Calculated properties

## ZrNi2Al5 (I4/mmm, tetragonal), Ti substitutional on Zr (Ti_Zr), substitution level 1/5
MS0 results
remark: doubtful: it includes the strain energy of another functional's geometry
ΔE_sub: 0.56 eV

## CaMgCu (Pbcm)
MACE-MPA-0 (machine-learned potential) results
V/N: 23.5 Å3/atom

## ZrVF6 (I4/mmm), neutral V vacancy, 32-atom cell, from the pure elements
r2SCAN meta-GGA results
remark: doubtful
energy of formation: 4.31 eV

## CaBi2SnO6 (R3), Sb substituting for Sn, 1 in 4
HSE06 hybrid DFT results
remark: doubtful: it includes the strain energy of another functional's geometry
ΔE_sub: 2.60 eV

## ZrTi3C2Se2 (P3m1, trigonal), neutral Se-on-Ti antisite (Se_Ti) (site 1 of 3), pure-element reservoirs, 32-atom supercell
MACE-MPA-0 (machine-learned potential) results
energy of formation: 4.79 eV

## (10-10)-oriented YAgAl surface (P-62m, hexagonal), 6.2 Å slab
vdW-DF3-opt2 results
remark: doubtful: it includes the strain energy of another functional's geometry
surface energy: 1.46 J/m²

## ordered In0.75Ga0.25Sb (C2, monoclinic), neutral In vacancy defect (Vac_In) (site 2 of 2), 24-atom host supercell
r2SCAN meta-GGA results
mean radial shift ⟨Δr⟩ of the defect's first neighbours (negative if inward): -0.080 Å
maximum host-atom displacement: 0.801 Å

## La2MnPt9 (P4/mmm), neutral Pt vacancy (site 3 of 4), 24-atom cell, from the pure elements
AM05 results
remark: doubtful: it includes the strain energy of another functional's geometry
energy of formation: 1.22 eV

## 1T-VSe2 (P-3m1, trigonal)
rVV10 results
density of states within about 0.4 eV of the Fermi energy: 0.701 states/eV per atom
spin polarisation in the vicinity of the Fermi level: 28.34 %
largest atomic spin magnetic moment: 0.841 μ_B

## HfZrTaTe6 (Cm, monoclinic)
SCAN+rVV10 results
density of states within about 0.4 eV of the Fermi energy: 0.434 states/eV per atom

## (100)-oriented LaAuN surface (P4/nmm, tetragonal), 5.5 Å slab
DFT (PBEsol) results
density of states within about 0.2 eV of the Fermi energy: 0.356 states/eV per atom

## TaPd6Bi (P4/mmm, tetragonal), Pt substitutional on Pd (Pt_Pd) (next to 8 Pd and 4 Ta), substitution level 1/24
DFT (PBEsol) results
density of states within about 0.4 eV of the Fermi energy: 0.564 states/eV per atom

## Ca2MnSbO6 (P21/m, monoclinic), Zn substitutional on Mn (Zn_Mn), substitution level 1/4
r2SCAN meta-GGA results
remark: not the ground state
cell length a: 5.424 Å
lattice parameter b: 7.709 Å
c-axis length: 5.555 Å
mean distance between the dopant and its 4 nearest neighbours: 2.082 Å
relative change in volume per atom: -1.105 %

## InAl2P3 (P3m1), neutral P vacancy (site 4 of 6), 48-atom cell
DFT (PBEsol) results
remark: doubtful: the moment doesn't fit the electron count, so bands are partly filled on this k-mesh
net spin magnetisation per cell: 0.556 μ_B
largest atomic spin magnetic moment: 0.047 μ_B

## TiV5 (Cmmm, orthorhombic)
MEAM (force field) results
remark: without LO-TO splitting
highest optical phonon frequency at Γ: 408 cm⁻¹

## (100)-oriented SrIn5 surface (Cmmm, orthorhombic), 9.4 Å slab
r²SCAN+SOC results
remark: doubtful: it includes the strain energy of another functional's geometry
surface energy: 0.52 J/m²

## Fe3InSnPb (Amm2, orthorhombic)
PET-OMat-S (machine-learned potential) results
bulk modulus B_0: 75 GPa

## ScNbC2 (P63/mmc), (11-20) surface, 6.4 Å film
r²SCAN+rVV10 results
theoretical band gap: 0.00 eV

## Rb2MnI6 (Fm-3m, cubic), neutral I-on-Mn antisite (I_Mn), 36-atom host supercell
r2SCAN meta-GGA results
net spin magnetisation per cell: 10 μ_B
largest atomic spin magnetic moment: 4.021 μ_B

## SrSnSeTe (Pmm2, orthorhombic), Ag substitutional on Sr (Ag_Sr), substitution level 1/8
HSE06 hybrid DFT results
theoretical maximum bandgap in the neighbourhood of the Fermi energy: 0.583 eV
theoretical ε(lowest unoccupied) − ε(highest occupied): 0.000 eV

## Cu2RhTi2Al (I4/mmm, tetragonal)
MACE-MPA-0 (machine-learned potential) results
remark: doubtful: the cell and its end members may not have kept one structure
ΔH_mix relative to Cu2RhAl3 (P4/mmm) and Cu2RhTi3 (P4/mmm): -77.82 meV atom⁻¹

## AgNCO (P21/m, monoclinic), Ge substitutional on N (Ge_N), substitution level 1/8
r²SCAN+D3(BJ) results
net spin magnetisation per cell: 1 μ_B
largest atomic spin magnetic moment: 0.081 μ_B

## SnZrBr6 (R-3), (11-20) surface, 17.1 Å film
DFT-LDA results
IP: 6.79 eV

## Sc2MoGa5 (I4mm, tetragonal)
SG4 results
remark: doubtful: it includes the strain energy of another functional's geometry
ΔH_f: -0.46 eV per atom

## Sc2Co3Si (P63/mmc, hexagonal), Ge substitutional on Si (Ge_Si), substitution level 1/6
HSEsol results
density of states within about 0.4 eV of the Fermi energy: 0.404 states/eV per atom

## PdS (P-3m1, trigonal), neutral Pd vacancy defect (Vac_Pd), biaxially strained by +2% in the (0001) plane, cell of 36 atoms
DFT (PBEsol) results
density of states within about 0.4 eV of the Fermi energy: 0.602 states/eV per atom

## (100)-oriented TaGeSb surface (P4/nmm, tetragonal), 9.3 Å slab
HISS+SOC results
E_vac − E_F: 4.54 eV

## (100)-oriented RhAu3Cu4 surface (C2/m, monoclinic), 10.0 Å slab
N12 results
remark: doubtful: it includes the strain energy of another functional's geometry
surface energy: 1.47 J/m²

## Pt7Cu (Fm-3m, cubic), Ga substitutional on Cu (Ga_Cu), substitution level 1/4
BEEF-vdW results
density of states within about 0.4 eV of the Fermi energy: 1.183 states/eV per atom

## MnFeZrSi2 (I-4m2, tetragonal), Mo substitutional on Zr (Mo_Zr), substitution level 1/5
DFT (PBEsol) results
ΔE_sub: 2.77 eV

## Sc4BiAsSe2 (P2/m), neutral Se vacancy (site 2 of 2), 32-atom cell, from the pure elements
DFT-LDA results
remark: doubtful: it includes the strain energy of another functional's geometry
energy of formation: 4.52 eV

## Ru2Ir3Zn (P4/mmm, tetragonal)
BLYP results
density of states within about 0.2 eV of the Fermi energy: 0.737 states/eV per atom